First-principles data

Q: What does PBEsol give for a Nb6Mo5Rh(001) slab (No. 71) (thickness t = 6.8 Å)?
A: The calculated bandgap energy is 0.0 eV.